Computed values

At the PET-OMat-S (machine-learned potential) level, K2AcSbS4 in P2/m, No. 10 shows a formation enthalpy of -1.28 eV/atom.

At the DFT-r2SCAN level, Ru2Al intermetallic in P-3m1, No. 164 (remark: not the ground state; doubtful: it includes the strain energy of another functional's geometry) shows a formation enthalpy of -0.36 eV/atom.

According to DFT-HSE06, Li2HgSiSe3Te in Cm, No. 8 has a formation enthalpy of -0.76 eV/atom.

According to rVV10, MnSeF in P3m1, No. 156 has a formation enthalpy of -1.22 eV/atom.